Y4Ga2Sn5 (P2/m)
functional: r²SCAN
D(E<sub>F</sub>) with spin-orbit interaction: 0.25 per eV per atom